3C-SiC (space group F-43m), vacancy of C, 3C polytype, charge +1, spin 1/2, about Cs symmetry by DD-PBE0 on HSE06 geometries → net spin on all the C atoms 0.30 electrons, net spin on all the Si atoms 0.70 electrons